DFT results

Compound, System, Method, Remark, Result
amorphous indium-zinc oxide (2:1 In:Zn), "In atom (bonded to 6 O; 3.94 Å from the defect) at interstitial H (charge +1; as a hydroxyl; nearest metals Zn at 2.4 Å, Zn at 2.5 Å, In at 2.6 Å, Zn at 2.6 Å and Zn at 3.0 Å)", r2SCAN meta-GGA, "not checked against measurements; a learned potential made the glass; without the cell's charged background, about 0.2 eV higher per unit of positive charge; with the core hole its sign may differ", initial-state In 1s core-level binding energy shift relative to the In average in the defect-free film 0.10 eV; initial-state chemical shift of the In 1s XPS binding energy from the same atom's defect-free value -0.04 eV
reaction Ir(MeCp)(cod)* → Ir(cyclo[C(CH2)CHCHCHCH])(cod)* + H* on Ir(211) precovered with 7.7 CO per nm², "1.82 nm² cell, cod: 1,5-cyclooctadiene", rev-vdW-DF2, this method missed its lab check on clean surfaces' barriers, "ETS − EIS, with the adsorbed reactant as initial state 0.56 eV"